Simulation summary

Task: estimate the DFT-LDA result for Al2Ga3N5 (aluminum gallium nitride) in R3m.
Answer: volume per atom 11 Å³ per atom

Task: estimate the GGA-PBEsol result for TaNbBi2 in Imm2.
Answer: volume per atom 22 Å³ per atom